DFT results

intermetallic HfZrGa2 (space group I41md); r2SCAN; calculated energy band gap 0.0 eV
rubidium palladium selenide (Rb2PdSe2) (space group Immm); sX-LDA; calculated energy band gap 1.3 eV